r2SCAN+rVV10 run on Si(nPr)Cl3 adsorbed on hydroxylated monoclinic HfO2(-111), with 2.3 terminal OH and 2.3 bridging OH per nm², 0.76 intact molecules per nm² (remark: at best metastable, as a reacted form is lower in r2SCAN+rVV10) finished: shortest adsorbate–surface Cl–Hf distance = 2.68 Å, shortest adsorbate–surface Si–O distance = 1.71 Å, shortest hydrogen bond donated by surface O-H groups, H···Cl distance = 2.24 Å, largest-magnitude change in Si-Cl bond length on adsorption (signed) = 0.282 Å, largest-magnitude change in Si-C bond length on adsorption (signed) = 0.016 Å